Computed values

[r2SCAN+rVV10] Ba₃SiI₂ (Fddd), (101) face: surface energy = 0.44 J/m²
[DFT-r2SCAN] Pt₂YB (P6₂22), (112̄3) face: surface energy = 1.95 J/m²
[DFT-r2SCAN] InZnGd (P6₃/mmc), (101̄2) face: surface energy = 1.00 J/m²
[DFT-r2SCAN] PdNi (R3̄m), (011̄2) face: surface energy = 1.60 J/m²
[DFT-r2SCAN] Ca3AlN3 (P21/c), (001) surface: surface energy = 1.09 J/m²
[DFT-r2SCAN] Al₃BN₄ (Cm), (313̄) face: surface energy = 1.86 J/m²
[DFT-r2SCAN] lanthanum yttrium oxide (Ibca), (011) face: surface energy = 1.07 J/m²
[DFT-r2SCAN] Mn2Al3Si2 (Cm), (10-2) surface: surface energy = 1.47 J/m²
[r2SCAN+U] nickel(II) sulfate (Cmcm), (011) face: surface energy = 0.66 J/m²
[DFT-r2SCAN] Cu4ZrSe4 (I-42m), (112) surface: surface energy = 0.53 J/m²
[r2SCAN+rVV10] TeSe (P1), (010) face: surface energy = 0.22 J/m²
[DFT-r2SCAN] In₂Sr₃O₅F₂ (I4/mmm), (001) face: surface energy = 0.58 J/m²
[DFT-r2SCAN] aluminum antimonide (F4̄3m), (211) face (remark: may be polar): surface energy = 0.90 J/m²
[DFT-r2SCAN] magnesium thioaluminate (Fd3̄m), (100) face (remark: may be polar): surface energy = 0.86 J/m²
[DFT-r2SCAN] CoLaAs₂ (P4/nmm), (201) face: surface energy = 1.01 J/m²
[r2SCAN+rVV10] As₁₆S₁₇ (P2), (210) face: surface energy = 0.16 J/m²